Q: What does DFT (r2SCAN) give for the (001) surface of orthorhombic HfB [Cmcm] (6.4 Å film)?
A: The workfunction is 3.25 eV.

Task: estimate the r2SCAN+rVV10 result for monoclinic CoTeBr [C2/m].
Answer: formation energy from the elements -0.42 eV atom⁻¹

Task: estimate the MS-PBEl result for the (11-20) surface of trigonal Ni3AuInBi [P3m1] (8.8 Å film) (remark: doubtful: it includes the strain energy of another functional's geometry).
Answer: γ_surf 0.75 J m⁻²

Q: What does DFT (r2SCAN) give for orthorhombic Ba2Si3 [Cmcm]?
A: The electronic DOS in a window of about ±0.4 eV centered on the Fermi energy is 0.457 states/eV per atom.

Task: estimate the DFT (r2SCAN) result for monoclinic Cd4HgS4Te [Cm].
Answer: me* 0.10 m_0

Task: estimate the hybrid DFT (HSE06) result for the (110) surface of Ti4MoCo3 [P4/mmm] (10.7 Å film).
Answer: calculated E_gap 0.00 eV

Q: What does DFT-PBEsol give for Fe substituting for Al in NbRu2Al [Fm-3m] (1 in 8)?
A: The electronic DOS in a window of about ±0.4 eV centered on the Fermi energy is 0.240 states/eV per atom, the spin polarisation of the electronic states near the Fermi level is -19.42 %, the net spin magnetisation per cell is 4.373 μ_B and the max. atomic spin moment ms is 3.120 μ_B.

Q: What does PET-MAD-S 1.6 (machine-learned potential) give for a vanadium-for-Ti substitution in tetragonal MgTi2Nb [P4/mmm] (1 in 16) (remark: doubtful: it relaxed to a cell whose proportions differ from the given one's by over 8%)?
A: The ΔE_sub is 0.26 eV.

Task: estimate the hybrid DFT (HSE06) result for the (010) surface of monoclinic Mg2CdZnSe4 [Cm] (4.2 Å film).
Answer: calculated E_gap 3.64 eV

Q: What does DFT-PBEsol give for monoclinic Ag3In2GaSe6 [C2/m]?
A: The theoretical density is 7.217 g/cc, the mean NN distance is 2.694 Å, the lattice parameter a is 6.742 Å, the unit-cell edge length b is 11.67 Å, the lattice parameter c is 6.800 Å and the conventional unit cell angle β is 109.4 deg.

Q: What does DFT-PBEsol give for monoclinic CoPt7Ni6 [C2/m]?
A: The electronic DOS in a window of about ±0.4 eV centered on the Fermi energy is 1.421 states/eV per atom, the spin polarisation of the electronic states near the Fermi level is -36.79 % and the max. atomic spin moment ms is 1.976 μ_B.

Q: What does GFN1-xTB (tight binding) give for a neutral Se vacancy (site 3 of 4) in TiZr2TaSe8 [C2/m] (24-atom cell) (remark: doubtful: it relaxed to a cell whose proportions differ from the given one's by over 8%)?
A: The electronic DOS in a window of about ±0.4 eV centered on the Fermi energy is 0.946 states/eV per atom.